Computed values

Compound	System	Method	Remark	Thermochemical threshold at 0 K [eV]
gas-phase dissociative ionization e⁻ + SiCl3(OSiMe3) → SiCl2(OSiMe3)⁺ + Cl + 2 e⁻	-	CCSD(T)//ωB97X-D3(BJ)	not checked against measurements	11.79
the gas-phase dissociative electron attachment e⁻ + BMe2(tBu) → BMe2⁻ + tBu	-	PBE0-D3(BJ)//ωB97X-D3(BJ)	not checked against measurements	3.85
gas-phase dissociative ionization e⁻ + LaH(OEt)2 → LaH(OEt)⁺ + OEt + 2 e⁻	-	B2GP-PLYP-D3(BJ)//ωB97X-D3(BJ)	not checked against measurements; a structure keeps a stray imaginary mode	9.87
the gas-phase dissociative ionization e⁻ + TaMeCl4 → TaMeCl3 + Cl⁺ + 2 e⁻	-	CCSD(T)//ωB97X-D3(BJ)	not checked against measurements	16.74
gas-phase dissociative ionization e⁻ + ZrCl4(NCMe) → ZrCl4⁺ + MeCN + 2 e⁻	NCMe: acetonitrile	CCSD(T)//ωB97X-D3(BJ)	not checked against measurements	12.12
gas-phase dissociative ionization e⁻ + AlCl2(iPr-amd) → AlCl2 + iPr-amd⁺ (rearranged) + 2 e⁻	iPr-amd: N,N'-diisopropylacetamidinato	ωB97M-V//ωB97X-D3(BJ)	not checked against measurements	11.03
gas-phase DEA channel ScCl3(thf) + e⁻ → ScCl3⁻ + THF	thf: tetrahydrofuran	r2SCAN-D4//ωB97X-D3(BJ)	not checked against measurements	-0.19
the gas-phase dissociative ionization e⁻ + Mn(NH2)(CO)3 → Mn(NH2)(CO)2⁺ + CO + 2 e⁻	-	ωB97M-V//ωB97X-D3(BJ)	not checked against measurements; unsure, as CCSD(T) disagrees	7.22
gas-phase dissociative electron attachment e⁻ + ScCl3(OMe2) → ScCl2(OMe2)⁻ (as loosely held pieces) + Cl	-	B2GP-PLYP-D3(BJ)//ωB97X-D3(BJ)	not checked against measurements	5.12
gas-phase dissociative ionization e⁻ + InMe2(NC4H8) → InMe(NC4H8)⁺ + CH3 + 2 e⁻	ligand: pyrrolidino	CCSD(T)//ωB97X-D3(BJ)	not checked against measurements	8.79
gas-phase ion-pair formation e⁻ + PtCl2(PMe3) → PtCl2⁻ + PMe3⁺ + e⁻	-	ωB97M-V//ωB97X-D3(BJ)	not checked against measurements	7.20
gas-phase dissociative ionization e⁻ + Sc(OH)(OiPr)2 → Sc(OH)(OiPr)⁺ + OiPr + 2 e⁻	-	PBE0-D3(BJ)//ωB97X-D3(BJ)	not checked against measurements	10.50
gas-phase dissociative electron attachment e⁻ + SbH(iPr)2 → SbH(iPr) + iPr⁻	-	PBE0-D3(BJ)//ωB97X-D3(BJ)	not checked against measurements	2.49
reaction Nb(SiH3)F4(g) + e⁻ → Nb(SiH3)F3(g) + F⁻(g)	-	CCSD(T)//ωB97X-D3(BJ)	not checked against measurements	1.93
gas-phase dissociative electron attachment e⁻ + Nb(O)H(OiPr)2 → Nb(O)H(OiPr) + OiPr⁻	-	ωB97M-V//ωB97X-D3(BJ)	not checked against measurements	3.20
the gas-phase dissociative electron attachment e⁻ + BMe3(NHMe2) → BMe2(NHMe2)⁻ (as loosely held pieces) + CH3	-	CCSD(T)//ωB97X-D3(BJ)	not checked against measurements	4.69
the gas-phase dissociative ionization e⁻ + Ni(OH)(dmamp) → Ni(dmamp)⁺ + OH + 2 e⁻	dmamp: 1-dimethylamino-2-methyl-2-propoxo	r2SCAN-D4//ωB97X-D3(BJ)	not checked against measurements	10.43
gas-phase dissociative electron attachment e⁻ + GaMe3(py) → GaMe3⁻ + pyridine	py: pyridine	B2GP-PLYP-D3(BJ)//ωB97X-D3(BJ)	not checked against measurements	1.03
gas-phase dissociative ionization e⁻ + Cr(CO)4(CNMe) → Cr(CO)3(CNMe)⁺ + CO + 2 e⁻	CNMe: methyl isocyanide	B2GP-PLYP-D3(BJ)//ωB97X-D3(BJ)	this method's mean absolute error is over its lab check's limit; a ground state's spin is unsure	8.99
gas-phase ion-pair formation e⁻ + MoCl(NCMe)2 → Mo(NCMe)2⁺ (rearranged) + Cl⁻ + e⁻	NCMe: acetonitrile	B2GP-PLYP-D3(BJ)//ωB97X-D3(BJ)	not checked against measurements	6.60
gas-phase dissociative ionization e⁻ + IrCp(CO)(thf) → IrCp(thf)⁺ + CO + 2 e⁻	thf: tetrahydrofuran	PBE0-D3(BJ)//ωB97X-D3(BJ)	not checked against measurements	8.29
gas-phase dissociative electron attachment e⁻ + CoCp(C4H6) → CoCp⁻ + 1,3-C4H6	ligand: butadiene	r2SCAN-D4//ωB97X-D3(BJ)	not checked against measurements; a structure keeps a stray imaginary mode	2.14
the gas-phase dissociative electron attachment e⁻ + BMe2Ph → BMe2 + Ph⁻	-	PBE0-D3(BJ)//ωB97X-D3(BJ)	not checked against measurements	3.90
gas-phase ion-pair formation e⁻ + CoMe(CO)3 → Co(CO)3⁺ + CH3⁻ + e⁻	-	CCSD(T)//ωB97X-D3(BJ)	not checked against measurements; some of this molecule's thresholds have a large triples correction; a ground state's spin is unsure	9.39
the gas-phase dissociative electron attachment e⁻ + TeH(hmds) → Te(hmds) + H⁻	hmds: bis(trimethylsilyl)amido	r2SCAN-D4//ωB97X-D3(BJ)	not checked against measurements	1.80
gas-phase dissociative electron attachment e⁻ + Cr(CO)4(NMe3) → Cr(CO)4⁻ + NMe3	-	B2GP-PLYP-D3(BJ)//ωB97X-D3(BJ)	not checked against measurements; spin-contaminated	0.11
the gas-phase dissociative ionization e⁻ + CrO2H(OiPr) → CrO2H + OiPr⁺ (rearranged) + 2 e⁻	-	CCSD(T)//ωB97X-D3(BJ)	not checked against measurements; some of this molecule's thresholds have a large triples correction	9.87
gas-phase dissociative electron attachment e⁻ + GeH2(NMe2)2 → GeH2(NMe2)⁻ + NMe2	-	CCSD(T)//ωB97X-D3(BJ)	not checked against measurements	1.56
gas-phase dissociative ionization e⁻ + V(SiMe3)Cl3 → V(SiMe3)Cl2⁺ (rearranged) + Cl + 2 e⁻	-	r2SCAN-D4//ωB97X-D3(BJ)	not checked against measurements	10.43
gas-phase ion-pair formation e⁻ + YH(NMe2)2 → YH(NMe2)⁻ + NMe2⁺ (rearranged) + e⁻	-	r2SCAN-D4//ωB97X-D3(BJ)	not checked against measurements	8.86
gas-phase dissociative ionization e⁻ + Ru(CO)(tBu-dad) → Ru(CO) + tBu-dad⁺ + 2 e⁻	tBu-dad: 1,4-di-tert-butyl-1,4-diazabutadiene	PBE0-D3(BJ)//ωB97X-D3(BJ)	not checked against measurements; a ground state's spin is unsure	10.89
gas-phase ion-pair formation e⁻ + BMe2(acac) → BMe2⁺ + acac⁻ + e⁻	acac: acetylacetonato	PBE0-D3(BJ)//ωB97X-D3(BJ)	not checked against measurements	8.87